Crystal, System, Method, Remark, Result
Si dangling bond with two Si and one O back bonds near the Si(001)/SiO2 interface, "1.2 Å into the Si from interface 1, total charge -1, reaction: Si-H → H in one of that atom's back bonds", HSE06 + transition-state theory with a kT/h prefactor, "one path at one site in one model; a carrier stays in the bands, so the reacting atoms have another charge; this method missed its lab check", log10(k_f/s⁻¹) with zero-point energy correction at 125 °C -12.7; log10(k_f/s⁻¹) with zero-point energy correction at 400 °C -2.0
"C dangling bond (backed by three Si, a C adatom on the hollow site) near the interface of SiO2 on the polar faces of 4H-SiC (model 4)", "0.5 Å into the amorphous SiO2 from interface 1, the Si face, (0001), of 4H-SiC against SiO2, total charge 0, reaction: C• + H2 → C-H + H", LC-ωPBE + transition-state theory with a kT/h prefactor, "one path at one site in one model; the released atom ends up bonded, not free; the same calculation in HSE06 missed its lab check", "log10(k_f/s⁻¹) with zero-point energy correction at 125 °C 7.3; log10(k_f/s⁻¹) with zero-point energy correction at 400 °C 9.8; log10 k_−1 (k_−1 in s⁻¹, reverse step, ZPE-corrected) at 125 °C -23.5; log10 k_−1 (k_−1 in s⁻¹, reverse step, ZPE-corrected) at 400 °C -8.4"